Computed values

formula, case, functional, remark, activation barrier (from the adsorbed state) [eV], transition-state energy (relative to the separated reactants) [eV], reverse barrier (from the adsorbed products) [eV]
low quartz SiO₂(10-10) with 7.6 vicinal silanols per square nanometre, "etch step (*O)Si(OH)3 + H2O(g) + H2O(g) → *OH + H2O(g) + Si(OH)4(g) (H2O breaking the last Si-O back bond, with a second H2O as the proton's relay; once the site has reacted with 2 H2O), simulation cell of 1.31 nm²", r2SCAN+rVV10, this method missed its lab check on barriers; a higher saddle may lie on the way; other bonds change too, 1.51, 0.09, 1.06